Calculated properties

In2Ni4Sr (101) surface (I4/mcm, #140), 8.3 Å thick film by r²SCAN → mean distance to the nearest neighbour 2.501 Å, distance between the film's outermost nuclei 7.554 Å, shortest distance between two atoms 2.258 Å
CaZnAsCl (R-3m), sheet, 2 layers by HSE06+D3 → electron affinity 3.47 eV
Al2CdS3Se (P1, #1), neutral cadmium-on-aluminum antisite defect (site 1 of 2), 35-atom supercell by r²SCAN → net spin moment of the cell 1 μB, largest spin moment on one atom 0.163 μB
ordered Ba0.25Sr0.75O (Pm-3m, #221), sulfur-on-oxygen substitution (next to 6 Sr), substituted fraction x = 1/16 by RS-DDH → theoretical widest gap near the Fermi level 4.812 eV, theoretical gap between filled and empty levels 4.812 eV
Ti4Nb4Si5Ge3 (Pm), As substituting for Si (site 3 of 5), 1 in 10 by r²SCAN → substitution energy 0.06 eV
Sn3Pd2Ca3 (010) surface (C2/m, #12), 4.6 Å thick film by HSE12s (remark: doubtful: it includes the strain energy of another functional's geometry) → surface energy 0.99 J/m2
WSnZnO6 (P-31c, #163) by SevenNet-0 (machine-learned potential) → volume 11.7 Å³/atom
WC-type hafnium monosulfide (11-20) surface, 11.7 Å thick film by GGA-PBEsol → surface energy 2.12 J/m2